Computed values

formula & symmetry & case & functional & remark & result \\
\hline
monoclinic BaGa$_2$As$_2$ & P2$_1$/c & - & HSE06 & - & high-frequency relative permittivity 11.1; refractive index n 3.34; linear birefringence 0.430; reflectance R (hν < E$_g$) 0.290; high-frequency polarizability α$_∞$ 23.5 Å³ per formula unit \\
BiMn2O5 & Pbam & - & HSE06 & - & high-frequency relative permittivity 6.48; refractive index n 2.55; linear birefringence 0.287; reflectance R (hν < E$_g$) 0.190; high-frequency polarizability α$_∞$ 14.4 Å³ per formula unit \\
rhombohedral Hf$_6$ON & R-3 & - & r2SCAN & - & rms atomic displacement of hafnium per Cartesian direction at 298 K 0.061 Å; rms atomic displacement of oxygen per Cartesian direction at 298 K 0.069 Å; rms atomic displacement of nitrogen per Cartesian direction at 298 K 0.066 Å \\
Nd3MnAlS7 & P63, #173 & - & HSE06 & - & high-frequency relative permittivity 6.28; refractive index n 2.51; linear birefringence 0.015; reflectance R (hν < E$_g$) 0.185; high-frequency polarizability α$_∞$ 40.6 Å³ per formula unit \\
Sc3AlO & Cmcm & - & r2SCAN & - & plasma frequency 3.3 eV; Fermi-surface rms of the electron group velocity 0.34 ×10⁶ m/s; D(E$_F$) including both spins 0.64 per eV per atom; λ 0.32; transport electron-phonon coupling constant 0.39; phonon energy at which the cumulative transport electron-phonon coupling reaches half its total 24 meV \\
monoclinic lithium triniobate (LiNb$_3$O$_8$) & P2$_1$/c & - & r2SCAN & - & Li phonon band center 270 cm^-1; Nb phonon band center 244 cm^-1; O phonon band center 441 cm^-1 \\
SrNiPuO6 & C2/c & at 300 K & r2SCAN+U & - & phonon frequency below which 50% of the heat is carried for a grain size of 100 nm 63 cm^-1; phonon frequency below which 90% of the heat is carried for a grain size of 100 nm 205 cm^-1 \\
monoclinic InGeS$_3$ & C2/m & at T = 600 K & r2SCAN+rVV10 & - & upper cut-off frequency enclosing 50% of the integrated spectral thermal conductivity κ(ω) 54 cm^-1; upper cut-off frequency enclosing 90% of the integrated spectral thermal conductivity κ(ω) 168 cm^-1 \\
orthorhombic BaAu$_2$GeS$_4$ & I222 & - & r2SCAN+rVV10 & without LO-TO splitting & top zone-centre optical mode 375 cm^-1 \\
Na2ZnBr4 & Pnma & - & r2SCAN+rVV10 & - & vibrational free energy at 50 K 20 meV atom⁻¹; vibrational free energy at 100 K 13 meV atom⁻¹; vibrational free energy at 200 K -15 meV atom⁻¹; vibrational free energy at 298 K -55 meV atom⁻¹; vibrational free energy at 600 K -221 meV atom⁻¹; vibrational free energy at 1000 K -501 meV atom⁻¹ \\
Mg2C3 & Pnnm & - & r2SCAN & - & dimensionless Fröhlich hole–LO-phonon coupling strength 1.8; electron Fröhlich coupling constant 1.1 \\
orthorhombic barium metagermanate (BaGeO$_3$) & P2$_1$2$_1$2$_1$ & holes & r2SCAN with spin–orbit coupling & The holes are so heavy that they may hop rather than move in bands, which the calculation assumes & 900 K Seebeck coefficient when doped to 1e+18 carriers per cubic centimeter 880 μV/K; 900 K Seebeck coefficient when doped to 1e+19 carriers per cubic centimeter 682 μV/K; 900 K Seebeck coefficient when doped to 1e+20 carriers per cubic centimeter 483 μV/K; 900 K Seebeck coefficient when doped to 1e+21 carriers per cubic centimeter 285 μV/K \\
monoclinic vanadium(III) oxyfluoride (VOF) & P2$_1$ & at T = 600 K & r2SCAN+U & - & phonon frequency below which 50% of the heat is carried for a grain size of 100 nm 118 cm^-1; phonon frequency below which 90% of the heat is carried for a grain size of 100 nm 246 cm^-1 \\
L12 MnNi$_3$ & Pm-3m & - & PBEsol & - & λ$_{ep}$ (minority spin) 0.20; spin-resolved λ$_{tr}$ for the minority channel 0.23 \\
CaNiP4O12 & C2/c, #15 & - & r2SCAN+U & - & Ca phonon band center 231 cm^-1; Ni phonon band center 212 cm^-1; P phonon band center 642 cm^-1; O phonon band center 531 cm^-1 \\
orthorhombic Ca$_3$VN$_3$ & Cmcm & - & HSE06 with spin–orbit coupling & - & relaxation-time-normalized electrical conductivity of the undoped crystal at 900 K 0.00030 ×10¹⁸ per Ω m s \\